First-principles data

* monoclinic CaP4 (P2_1/c, monoclinic): LDA hole eff. mass (directional harmonic avg.) 0.519 m_0
* orthorhombic RbTl3Ta2S2Br10 (Pmm2, orthorhombic): PBEsol (remark: doubtful) hole eff. mass (directional harmonic avg.) 1.333 m_0
* monoclinic SnBi4S7 (Cm, monoclinic): PBEsol hole eff. mass (directional harmonic avg.) 0.371 m_0
* Li4Tl2Al2SeS7 (P1): PBEsol hole eff. mass (directional harmonic avg.) 0.655 m_0, energy relative to the composition-weighted average of Li2TlAlSe4 and Li2TlAlS4 in their I-4 forms 1.346 meV atom⁻¹
* trigonal RbNaPb2As2 (P3m1, trigonal): r²SCAN+rVV10 hole eff. mass (directional harmonic avg.) 0.377 m_0
* K2MnGeF6 (R-3): PBEsol hole eff. mass (directional harmonic avg.) 0.783 m_0, maximum local spin moment 4.293 Bohr magnetons
* SrPb2V2O8 (R-3m): WC hole eff. mass (directional harmonic avg.) 1.198 m_0
* rhombohedral Ca2HgI4 (R-3m, rhombohedral): LDA hole eff. mass (directional harmonic avg.) 0.649 m_0, GH 8.48 GPa, isotropic Young's modulus in the Voigt–Reuss–Hill (VRH) scheme 21.53 GPa, elastic stiffness constant C11 32.33 GPa, elastic stiffness constant C12 9.15 GPa
* Ba2SiO2S2 (P21/m): LDA hole eff. mass (directional harmonic avg.) 1.227 m_0
* trigonal Hg3InGa2Te3I3 (P31m, trigonal): r²SCAN+rVV10 hole eff. mass (directional harmonic avg.) 0.339 m_0, energy relative to the composition-weighted average of HgGaTeI and HgInTeI in their P3m1 forms 0.339 meV atom⁻¹
* monoclinic HfSi4Ge2C7 (Cm, monoclinic): GFN1-xTB (tight binding) (remark: doubtful) hole eff. mass (directional harmonic avg.) 3.890 m_0
* monoclinic RbGaP (C2/m, monoclinic): r2SCAN hole eff. mass (directional harmonic avg.) 0.430 m_0